Calculated properties

Task: estimate the DFT-LDA result for Be4FeSi (F-43m).
Answer: elastic constant C44 158.2 GPa and Poisson's ratio (Hill average) 0.157

Task: estimate the PET-OMAD-S (machine-learned potential) result for ScZrP2 (R-3m).
Answer: elastic constant C44 100.2 GPa, Poisson's ratio (Hill average) 0.271, longitudinal speed of sound in a polycrystal 6.709 km/s, transverse speed of sound in a polycrystal 3.762 km/s and elastic Debye temperature 476.5 K

Q: What does PET-OMat-S (machine-learned potential) give for Ba2Au4ZnGe3 (P-4m2)?
A: The elastic constant C44 is 25.17 GPa and the Poisson's ratio (Hill average) is 0.344.

Task: estimate the SevenNet-l3i5 (machine-learned potential) result for MnCoZn2 (I4/mmm) (remark: doubtful: it relaxed to a cell whose proportions differ from the given one's by over 8%).
Answer: elastic constant C44 86.54 GPa, Poisson's ratio (Hill average) 0.355, longitudinal speed of sound in a polycrystal 5.191 km/s, transverse speed of sound in a polycrystal 2.464 km/s and elastic Debye temperature 352.6 K